Calculated properties

Calculations on the (010) surface of Sc6ZnSe5 [C2/m] (11.4 Å film) with HSE06 yield a work function of 2.81 eV. With PBEsol+SOC, we obtain for a (010) slab of LuNi (thickness ≈ 8 Å) a work function of 3.76 eV. With r²SCAN+SOC, we obtain for the (11-20) surface of HfCuZn [P-6m2, No. 187] (t_film = 6.4 Å) a work function of 4.47 eV. Calculations on the (1 0 0) surface of YCoRuGe2 [I-4m2, No. 119] (t_film = 6.1 Å) with HSE06 yield a work function of 4.32 eV. Calculations on the (11-20) surface of Ba2MgAu [R3m, No. 160] (t_film = 9.5 Å) with HSE06 yield a work function of 2.68 eV. Calculations on the (110) surface of PdNi2Sn4 [C2/m] (7.8 Å film) with r²SCAN+rVV10 yield a work function of 4.67 eV. With r²SCAN+SOC, we obtain for the (1 0 0) surface of YCu2Zn [Pnma, No. 62] (t_film = 10.2 Å) a work function of 4.18 eV. Calculations on the (10-10) surface of Ni6Cu3Sn2Sb [P-3m1] (3.6 Å film) with HSE06 yield a work function of 4.31 eV. Calculations on the (1 1 0) surface of NbMnRuIr [F-43m, No. 216] (t_film = 6.5 Å) with vdW-DF yield a work function of 4.30 eV. With OFR2, we obtain for the (1 1 0) surface of Rh2ZnGe [Fm-3m, No. 225] (t_film = 10.6 Å) a work function of 4.83 eV. Calculations on the (1 1 0) surface of Ta3W4Mo [P4/mmm, No. 123] (t_film = 11.3 Å) with optPBE-vdW yield a work function of 4.85 eV. Calculations on the (0001) surface of Mo2Cr [P-3m1, No. 164] (t_film = 13.2 Å) with SOGGA yield a work function of 3.90 eV. With WC, we obtain for the (1 0 0) surface of Pd2NiF8 [C2/m, No. 12] (t_film = 8.9 Å) (remark: not the ground state) a work function of 6.78 eV. With PBEsol, we obtain for the (1 0 0) surface of HfNb2Mo8 [C2/m, No. 12] (t_film = 7.8 Å) a work function of 4.00 eV. Calculations on the (1 0 0) surface of CeOsSi3 [I4mm, No. 107] (t_film = 6.2 Å) with r²SCAN+rVV10 yield a work function of 4.27 eV. With r2SCAN, we obtain for the v_{Te}[0] defect (next to 2 V and 1 Zr) in a sheet of Zr2VTe6 (supercell of 27 atoms) a work function of 5.21 eV. With r2SCAN, we obtain for a (110) slab of MoMnAs (~8 Å thick, indexed on the ordered crystal's axes, outermost Mn replaced by Ti) a work function of 3.55 eV. Calculations on a (001) film of Pd6NiAl2 (about 12 Å thick ({110} on the underlying tetragonal axes), with In for the outermost Al) with PBEsol yield a work function of 4.68 eV. With r2SCAN, we obtain for a (100) slab of Ta2NbAl2 (~14 Å thick, indexed on the ordered crystal's axes, outermost Al replaced by Zn) a work function of 4.29 eV. Calculations on the (0 1 0) surface of Bi3TeSe3 [P21/m, No. 11] (t_film = 10.1 Å) with r2SCAN yield a work function of 4.15 eV. With PBEsol, we obtain for the (1 1 0) surface of Ti3Rh2Pd [P4/mmm, No. 123] (t_film = 8.2 Å) a work function of 4.27 eV. Calculations on a (001) slab of Fe5Ni6Ge (~10 Å thick, indexed on the ordered crystal's axes, outermost Fe replaced by Co) with PBEsol yield a work function of 4.75 eV. With PBEsol, we obtain for a (001) slab of IrPt (thickness ≈ 8 Å, Co substituted for the outermost Ir) a work function of 5.24 eV. Calculations on the (1 0 0) surface of CaRuNiSi2 [I-4m2, No. 119] (t_film = 4.0 Å) with HSE06 yield a work function of 4.25 eV. Calculations on the (100) surface of SrCuNiP2 [I-4m2] (12.0 Å film) with r2SCAN yield a work function of 3.41 eV. With HSE06, we obtain for the (0 0 1) surface of Hf2Au8Zn [Immm, No. 71] (t_film = 12.7 Å) a work function of 4.22 eV. Calculations on the (10-10) surface of Hf2ZrC2N [P-3m1, No. 164] (t_film = 11.3 Å) with r²SCAN+SOC yield a work function of 4.47 eV. Calculations on the (0 0 1) surface of Ba2Pb [Pnma, No. 62] (t_film = 15.9 Å) with r2SCAN yield a work function of 2.72 eV. Calculations on the Sb_{Te} defect in a sheet of tungsten ditelluride (1 of 24 replaced) with HSE06 (remark: doubtful) yield a work function of 4.96 eV. With PBEsol, we obtain for the (11-20) surface of RuIr [P-6m2, No. 187] (t_film = 4.1 Å) a work function of 4.85 eV. With r²SCAN+D3(BJ), we obtain for a sheet of AsSeCl [P63mc] (3 layers) (remark: doubtful) a work function of 7.02 eV. With HISS, we obtain for a (100) film of RuAl8 (about 13 Å thick ({110} on the underlying cubic axes)) a work function of 3.87 eV.